At the ωB97X-D3(BJ) level, the reactant complex of the gas-phase reaction MoO2Br2 + Si(OH)3(Si(OH)3) → MoO2(Si(OH)3)Br + SiBr(OH)3 (singlet; second reactant: a molecular model of an oxygen vacancy, which is an Si-Si bond; surface modeled: silica) shows a Mo–Br distance (bond broken in the reaction) of 2.53 angstrom, a Mayer bond order for the molybdenum–bromine bond that undergoes cleavage in the reaction of 0.80, a Si···Si separation for the bond broken by the reaction of 2.32 angstrom, a Mayer BO for the Si-Si bond that undergoes cleavage of 0.89, a Mo–Si separation for the bond created by the reaction of 3.59 angstrom and a Mayer bond index of the Mo-Si bond that the reaction creates of 0.00.